Calculated properties

compound, space group, case, theory, result
(100) tetragonal SrAg2Bi2 surface, "P4/nmm, #129", 7.1 Å thick, DFT (r2SCAN), work function 4.12 eV
monoclinic SnGe6Si, "Cm, #8", -, DFT (r2SCAN), density of states within about 0.4 eV of the Fermi level 0.045 states/eV per atom